Calculated properties

Q: What does PBEsol ΔSCF on r2SCAN+rVV10 geometries give for a surface Hf atom (bonded to 6 O, and to S of the adsorbate; 1.6 Å below the adsorbate-free surface's top heavy atom) beside intact adsorbed thiophene on hydroxylated monoclinic HfO$_2$(-111) surface (2.3 terminal OH/nm², 2.3 bridging OH/nm²) (coverage 0.76 per nm²) (remark: its lab check passed, but had no case like this; less sure for a transition metal in a compound)?
A: The Hf 4f7/2 core-level shift with respect to the substrate line is 0.19 eV.

Task: estimate the HSE06 on r2SCAN geometries result for a Ga atom (neighbours O at 1.89, 1.94, 1.99 and 2.04 Å; nearest metal Ga at 2.94 Å; 2.64 Å from the defect) with the most spin in its sphere at an O vacancy holding one H (charge 0; as H on metal; the missing O was bonded to 3 Ga; nearest metals Ga at 1.8 Å, Ga at 2.0 Å, Ga at 2.6 Å, Ga at 2.7 Å and Ga at 3.0 Å) in amorphous Ga$_2$O$_3$ (remark: not checked against measurements; a learned potential made the glass; it may ionize in a larger cell; this method's Ga and In couplings were 30 to 70% too small in two measured radicals; the isotropic part lacks core polarization; this form is never the stable one in HSE06).
Answer: isotropic hyperfine parameter for ⁶⁹Ga 2914 MHz, principal value of A(⁶⁹Ga) with the smallest magnitude 2864 MHz, intermediate-magnitude ⁶⁹Ga A-tensor principal component 2868 MHz and principal ⁶⁹Ga HFCC (largest in magnitude) 3010 MHz

Q: What does r2SCAN-D4//ωB97X-D3(BJ) give for the gas-phase dissociation Mo(PhEt)(CO) → Mo(PhEt) + CO (PhEt: ethylbenzene) (remark: not checked against measurements)?
A: The bond cleavage energy at 0 K is 2.47 eV.

Q: What does rev-vdW-DF2 give for an ordered monolayer of the aminosilane C16H21NSi (O-H* + R-SiMe2(NMe2) → O-SiMe2R* + HNMe2, R = biphenyl-4-yl) on (101) surface of α-cristobalite SiO$_2$ with a single-silanol density of 4.9 nm⁻² (2.45 molecules per nm², 2 per cell) (remark: this kind of calculation missed its lab check; such tilts were far too large)?
A: The mean tilt angle θ of the tails relative to the surface normal is 54 degrees.